DFT results

r²SCAN-D4/SMD//B3LYP-D4 gives In(OH)2(H2O)–PH2 + H2O (aqueous In–P cleavage assisted by NH3, InP cluster model) (microsolvated by 3 additional H2O, c(etchant) = 1 mol/L, bond hydrolysis) (remark: this method missed its lab check; the change with temperature is unreliable; the metal has fewer neighbors than in many solids, so may react far more easily than its film; the metal may hold too few waters; ωB97M-V's barriers on metals are below measured ones) a log10 k (Eyring, per bond, k in s⁻¹, 80 °C, 1 M etchant) of -0.4.